DFT results

KSnSbO₃ [P2₁3] | r2SCAN | formation energy -1.46 eV per atom
K₂Zr(PO₄)₂ [P3̄] | r²SCAN+rVV10 | density 2.91 g/cm³ | energy above competing phases -19 meV/atom | cohesive energy 5.73 eV/atom
MoSi₂O₇ [Cc] | r²SCAN+U | density 2.87 g/cm³ | energy above competing phases 43 meV/atom
Al2OTe2 [P-3m1] | r²SCAN+rVV10 | formation energy -1.33 eV per atom